When RbAuF4 in I4/mcm is calculated with r2SCAN+rVV10, the density ρ is 5.45 g cm⁻³, the energy above the convex hull of competing phases is 11 meV atom⁻¹ and the cohesive energy is 3.33 eV per atom. When it is measured, the density is 5.25 g/cm³ (KBrF4 type, powder, X-ray density).
When Cs2TlBiF6 in Fm-3m is calculated with an optimally tuned hybrid with spin-orbit coupling, the computed E_gap is 4.88 eV.
When cubic Laves phase LuCo2 in Fd-3m is calculated with GGA-PBE, the density ρ is 10.99 g cm⁻³, the cohesive energy is 5.01 eV per atom and the density of states at the Fermi energy is 1.12 per eV per atom.
When Mg(SO3F)2·2H2O in No. 14 is calculated with r2SCAN+rVV10, the density ρ is 2.11 g cm⁻³, the energy above the convex hull of competing phases is 35 meV atom⁻¹ and the cohesive energy is 4.13 eV per atom.